Relaxed structures from a DFT study of a free-standing (110) film of 6 cation layers cut from rutile (P42/mnm) TiO2; 2×1 cell, bare, doped with 1 Zr for Ti per 38 Å² cell

They can include metastable forms, forms that only their symmetry keeps from distorting, and reference structures, such as a clean host or a free molecule. Many lattices were held, and may come from another functional. Learned potentials proposed many of the starting structures, and made any amorphous part.

A film (48 O, 23 Ti and 1 Zr atoms), relaxed in r2SCAN+rVV10:
72
Lattice="5.9013 0 0 0 6.4826 0 0 0 33" pbc="T T F"
O 2.945 3.259 6.983
O 5.896 3.259 6.983
Ti 1.47 3.263 8.041
Ti 4.421 3.263 8.041
O 1.471 1.242 8.167
O 4.421 1.242 8.167
O 1.471 5.281 8.159
O 4.421 5.281 8.159
Ti 2.946 0.02 8.506
Ti 5.897 0.02 8.506
O 2.945 3.26 9.531
O 5.896 3.26 9.532
O 2.946 0.009 10.295
O 5.896 0.009 10.295
Ti 2.945 3.244 11.347
Ti 5.896 3.244 11.347
O 1.47 1.967 11.532
O 4.421 1.967 11.532
O 1.47 4.534 11.539
O 4.42 4.534 11.539
Ti 1.47 -0.001 11.705
Ti 4.42 -0.001 11.705
O 2.945 0.009 12.851
O 5.896 0.009 12.851
O 2.943 3.247 13.53
O 5.893 3.247 13.53
Ti 1.468 3.246 14.696
Ti 4.419 3.246 14.696
O 1.467 1.271 14.836
O 4.418 1.271 14.836
O 1.467 5.223 14.835
O 4.418 5.223 14.835
Ti 2.943 0.005 14.997
Ti 5.893 0.005 14.998
O 2.942 3.247 16.076
O 5.892 3.247 16.074
O 2.942 0.006 16.85
O 5.893 0.006 16.85
Ti 2.942 3.247 17.927
Ti 5.893 3.247 17.924
O 1.466 1.981 18.088
O 4.417 1.981 18.088
O 1.466 4.513 18.088
O 4.416 4.513 18.088
Ti 1.467 0.006 18.232
Ti 4.417 0.006 18.232
O 2.942 0.006 19.402
O 5.892 0.006 19.403
O 2.942 3.248 20.069
O 5.893 3.248 20.055
Ti 1.461 3.249 21.211
Ti 4.423 3.249 21.211
O 1.467 1.286 21.405
O 4.416 1.286 21.405
O 1.467 5.21 21.406
O 4.417 5.21 21.405
Ti 2.941 0.007 21.604
Ti 5.892 0.008 21.598
O 2.942 3.248 22.637
O 5.893 3.248 22.577
O 2.942 0.008 23.43
O 5.893 0.007 23.432
Ti 2.943 3.248 24.429
Zr 5.894 3.249 24.512
Ti 1.489 0.008 24.937
Ti 4.396 0.007 24.937
O 1.565 1.99 24.852
O 4.32 1.991 24.853
O 1.565 4.507 24.851
O 4.32 4.507 24.851
O 2.942 0.007 26.017
O 5.893 0.007 25.979

A film (48 O, 23 Ti and 1 Zr atoms), relaxed in r2SCAN+rVV10:
72
Lattice="5.9013 0 0 0 6.4826 0 0 0 33.1" pbc="T T F"
O 2.946 3.249 6.982
O 5.897 3.249 6.982
Ti 1.47 3.251 8.04
Ti 4.421 3.251 8.04
O 1.472 1.231 8.162
O 4.422 1.231 8.162
O 1.472 5.27 8.157
O 4.422 5.27 8.157
Ti 2.947 0.009 8.504
Ti 5.897 0.009 8.504
O 2.947 3.251 9.531
O 5.898 3.251 9.531
O 2.948 0.005 10.293
O 5.898 0.005 10.293
Ti 2.947 3.245 11.347
Ti 5.898 3.245 11.347
O 1.473 1.963 11.535
O 4.423 1.963 11.535
O 1.472 4.529 11.538
O 4.423 4.529 11.538
Ti 1.472 0.003 11.705
Ti 4.423 0.003 11.705
O 2.948 0.005 12.85
O 5.899 0.005 12.85
O 2.948 3.244 13.536
O 5.899 3.244 13.536
Ti 1.472 3.244 14.703
Ti 4.423 3.244 14.703
O 1.473 1.268 14.838
O 4.424 1.268 14.837
O 1.474 5.221 14.837
O 4.425 5.221 14.836
Ti 2.948 0.003 15
Ti 5.899 0.003 15
O 2.949 3.244 16.084
O 5.899 3.245 16.084
O 2.95 0.003 16.851
O 5.899 0.003 16.851
Ti 2.948 3.243 17.934
Ti 5.9 3.244 17.934
O 1.474 1.979 18.096
O 4.425 1.979 18.099
O 1.474 4.509 18.096
O 4.424 4.509 18.099
Ti 1.474 0.002 18.232
Ti 4.424 0.002 18.235
O 0 0.002 19.4
O 2.948 0.002 19.4
O 0.002 3.245 20.082
O 2.945 3.245 20.082
Ti 1.473 3.242 21.231
Ti 4.424 3.242 21.22
O 1.474 1.286 21.411
O 4.424 1.288 21.387
O 1.474 5.202 21.413
O 4.425 5.2 21.389
Ti 2.953 0.001 21.596
Ti 5.894 0.001 21.596
O 2.951 3.244 22.64
O 5.897 3.244 22.64
O 2.994 0.005 23.407
O 5.854 0.005 23.407
Ti 2.967 3.246 24.426
Ti 5.882 3.245 24.426
O 4.424 2.028 24.776
O 1.474 2.072 24.805
O 1.474 4.42 24.803
O 4.425 4.464 24.774
Zr 1.473 0.005 24.96
Ti 4.424 0.005 24.989
O 3.06 0.004 26.118
O 5.788 0.005 26.118

A film (48 O, 23 Ti and 1 Zr atoms), relaxed in r2SCAN+rVV10:
72
Lattice="5.9013 0 0 0 6.4826 0 0 0 33.1" pbc="T T F"
O 2.943 3.237 6.982
O 5.893 3.237 6.982
Ti 1.467 3.237 8.04
Ti 4.418 3.237 8.04
O 1.467 1.217 8.153
O 4.418 1.217 8.153
O 1.467 5.257 8.155
O 4.418 5.257 8.155
Ti 2.943 6.478 8.498
Ti 5.894 6.478 8.497
O 2.943 3.237 9.532
O 5.894 3.237 9.532
O 2.943 6.481 10.286
O 5.894 6.481 10.286
Ti 2.944 3.24 11.349
Ti 5.895 3.24 11.349
O 1.469 1.956 11.536
O 4.419 1.956 11.536
O 1.468 4.522 11.534
O 4.419 4.522 11.534
Ti 1.467 6.482 11.696
Ti 4.421 6.482 11.696
O 2.944 6.48 12.843
O 5.895 6.48 12.84
O 2.946 3.241 13.541
O 5.896 3.241 13.541
Ti 1.473 3.24 14.71
Ti 4.422 3.24 14.71
O 1.472 1.264 14.827
O 4.419 1.264 14.827
O 1.472 5.217 14.829
O 4.419 5.217 14.829
Ti 2.948 6.482 14.971
Ti 5.898 6.482 14.995
O 2.946 3.24 16.095
O 5.896 3.24 16.093
O 2.947 0.001 16.836
O 5.897 0.001 16.833
Ti 5.897 3.242 17.948
Ti 2.946 3.242 17.954
O 1.47 1.978 18.106
O 4.424 1.977 18.106
O 1.469 4.506 18.103
O 4.424 4.506 18.104
Ti 1.489 0 18.212
Ti 4.406 0 18.213
O 2.947 0 19.374
O 5.898 0 19.381
O 2.948 3.244 20.097
O 5.899 3.244 20.121
Ti 1.488 3.244 21.264
Ti 4.408 3.243 21.264
O 1.565 1.324 21.435
O 4.332 1.324 21.435
O 1.566 5.163 21.438
O 4.332 5.164 21.438
Zr 5.9 0.002 21.599
Ti 2.949 0.002 21.719
O 2.949 3.243 22.704
O 5.899 3.244 22.682
O 2.949 0.005 23.5
O 5.899 0.005 23.591
Ti 2.949 3.246 24.495
Ti 5.899 3.246 24.486
O 1.471 2.027 24.853
O 4.427 2.027 24.853
O 1.471 4.465 24.85
O 4.427 4.465 24.85
Ti 1.451 0.005 25.028
Ti 4.448 0.005 25.028
O 2.949 0.004 26.059
O 5.9 0.004 26.118

A film (48 O, 23 Ti and 1 Zr atoms), relaxed in r2SCAN+rVV10:
72
Lattice="5.9013 0 0 0 6.4826 0 0 0 33" pbc="T T F"
O 0 3.231 6.981
O 2.951 3.231 6.981
Ti 1.476 3.228 8.04
Ti 4.427 3.228 8.039
O 1.475 1.21 8.161
O 4.426 1.21 8.16
O 1.475 5.249 8.165
O 4.426 5.249 8.164
Ti 0 6.471 8.507
Ti 2.951 6.471 8.507
O 2.95 3.231 9.53
O 5.9 3.231 9.53
O 2.951 6.477 10.295
O 5.899 6.477 10.295
Ti 2.949 3.239 11.345
Ti 5.901 3.239 11.345
O 1.474 1.952 11.535
O 4.425 1.953 11.539
O 1.474 4.519 11.531
O 4.424 4.519 11.535
Ti 1.474 6.482 11.704
Ti 4.424 6.482 11.709
O 0.001 6.477 12.853
O 2.947 6.477 12.853
O 0.002 3.24 13.527
O 2.942 3.239 13.527
Ti 1.472 3.239 14.694
Ti 4.423 3.239 14.69
O 1.472 1.264 14.844
O 4.422 1.263 14.828
O 1.472 5.215 14.847
O 4.423 5.215 14.831
Ti 2.948 6.48 15.004
Ti 5.896 6.481 15.004
O 2.96 3.239 16.07
O 5.885 3.239 16.071
O 2.967 0 16.856
O 5.878 0 16.856
Ti 0.006 3.241 17.918
Ti 2.936 3.241 17.918
O 1.471 1.967 18.041
O 1.471 4.515 18.038
O 4.422 1.983 18.143
O 4.422 4.5 18.141
Ti 1.469 0 18.238
Ti 4.42 0 18.25
O 0.007 -0.001 19.416
O 2.934 -0.001 19.416
O 0.137 3.243 20.025
O 2.806 3.243 20.025
Zr 4.422 3.243 21.191
Ti 1.472 3.243 21.278
O 4.422 1.225 21.45
O 1.471 1.28 21.46
O 1.471 5.206 21.462
O 4.422 5.261 21.452
Ti 0.01 0.002 21.655
Ti 2.931 0.002 21.655
O 0.035 3.242 22.715
O 2.908 3.242 22.715
O 0.001 0.004 23.47
O 2.941 0.004 23.47
Ti 0.001 3.244 24.501
Ti 2.942 3.244 24.501
O 4.422 2.023 24.833
O 4.422 4.467 24.831
O 1.471 2.023 24.861
O 1.471 4.466 24.859
Ti 1.471 0.004 24.965
Ti 4.422 0.003 24.958
O 2.95 0.003 26.019
O 5.894 0.003 26.019

A film (48 O, 23 Ti and 1 Zr atoms), relaxed in r2SCAN+rVV10:
72
Lattice="5.9013 0 0 0 6.4826 0 0 0 33.1" pbc="T T F"
O 2.941 3.244 7.02
O 5.891 3.244 7.019
Ti 1.465 3.246 8.078
Ti 4.416 3.246 8.078
O 1.466 1.226 8.208
O 4.416 1.226 8.208
O 1.466 5.264 8.206
O 4.416 5.264 8.206
Ti 2.941 0.004 8.553
Ti 5.892 0.004 8.553
O 2.941 3.245 9.57
O 5.891 3.245 9.565
O 2.942 0.001 10.342
O 5.892 0.001 10.342
Ti 2.941 3.242 11.385
Ti 5.892 3.242 11.378
O 1.466 1.958 11.574
O 4.417 1.958 11.574
O 1.465 4.527 11.575
O 4.416 4.527 11.575
Ti 1.467 0 11.754
Ti 4.417 0 11.755
O 2.942 0.001 12.902
O 5.893 0.001 12.905
O 5.892 3.242 13.544
O 2.941 3.242 13.567
Ti 1.455 3.242 14.722
Ti 4.429 3.242 14.72
O 1.464 1.264 14.891
O 4.418 1.264 14.891
O 1.465 5.22 14.891
O 4.418 5.22 14.891
Ti 2.941 0.001 15.066
Ti 5.892 0.001 15.061
O 2.941 3.242 16.126
O 5.892 3.242 16.056
O 2.94 0.001 16.917
O 5.891 0.001 16.935
Ti 2.94 3.242 17.952
Zr 5.891 3.243 18.069
O 1.56 1.938 18.2
O 4.32 1.938 18.201
O 1.56 4.547 18.201
O 4.319 4.547 18.201
Ti 1.478 0.001 18.326
Ti 4.398 0.001 18.329
O 2.939 0.001 19.515
O 5.89 0 19.492
O 2.937 3.242 20.245
O 5.888 3.242 20.251
Ti 1.479 3.242 21.389
Ti 4.395 3.242 21.389
O 1.46 1.282 21.529
O 4.415 1.282 21.529
O 1.46 5.201 21.529
O 4.415 5.201 21.529
Ti 2.938 0.001 21.706
Ti 5.888 0 21.714
O 2.937 3.242 22.795
O 5.888 3.242 22.801
O 2.937 0.001 23.527
O 5.888 0.001 23.53
Ti 2.937 3.242 24.59
Ti 5.888 3.243 24.582
O 1.464 2.021 24.925
O 4.41 2.021 24.924
O 1.464 4.464 24.924
O 4.409 4.464 24.924
Ti 1.461 0.001 25.022
Ti 4.41 0.001 25.022
O 2.936 0.001 26.081
O 5.887 0.001 26.079

A film (48 O, 23 Ti and 1 Zr atoms), relaxed in r2SCAN+rVV10:
72
Lattice="5.9013 0 0 0 6.4826 0 0 0 33" pbc="T T F"
O 0.005 3.23 6.984
O 2.949 3.23 6.984
Ti 1.477 3.227 8.045
Ti 4.428 3.227 8.041
O 1.477 1.209 8.187
O 4.428 1.208 8.171
O 1.477 5.247 8.191
O 4.428 5.248 8.177
Ti 0 6.47 8.531
Ti 2.955 6.469 8.531
O 2.964 3.228 9.531
O 5.892 3.228 9.531
O 2.971 6.476 10.32
O 5.885 6.476 10.32
Ti 0.01 3.236 11.344
Ti 2.945 3.236 11.344
O 1.477 1.942 11.501
O 1.477 4.527 11.495
O 4.428 1.956 11.587
O 4.428 4.513 11.581
Ti 1.477 6.479 11.72
Ti 4.428 6.479 11.745
O 0.013 6.475 12.886
O 2.942 6.475 12.886
O 0.127 3.239 13.488
O 2.826 3.239 13.488
Ti 1.476 3.239 14.741
Zr 4.427 3.239 14.701
O 4.427 1.207 14.892
O 1.476 1.258 14.898
O 1.476 5.219 14.901
O 4.427 5.27 14.896
Ti 0.019 6.48 15.065
Ti 2.934 6.48 15.065
O 0.058 3.238 16.167
O 2.894 3.238 16.167
O 0.007 0 16.918
O 2.945 0 16.918
Ti 0.005 3.241 18.012
Ti 2.945 3.24 18.012
O 1.476 1.973 18.191
O 4.426 1.976 18.156
O 1.475 4.509 18.188
O 4.426 4.506 18.154
Ti 1.475 6.482 18.308
Ti 4.426 6.481 18.293
O 2.957 -0.001 19.467
O 5.895 0 19.467
O 2.954 3.243 20.153
O 5.898 3.243 20.153
Ti 1.475 3.242 21.295
Ti 4.426 3.242 21.301
O 1.474 1.285 21.461
O 4.425 1.285 21.466
O 1.475 5.201 21.462
O 4.426 5.201 21.468
Ti 2.95 0.001 21.652
Ti 5.9 0.001 21.652
O 0.002 3.243 22.707
O 2.948 3.243 22.707
O 0.001 0.003 23.468
O 2.949 0.003 23.468
Ti 0 3.244 24.495
Ti 2.95 3.244 24.495
O 1.475 2.022 24.839
O 4.426 2.022 24.837
O 1.475 4.466 24.838
O 4.426 4.466 24.836
Ti 1.475 0.003 24.958
Ti 4.426 0.003 24.958
O -0.001 0.003 26.016
O 2.951 0.003 26.016
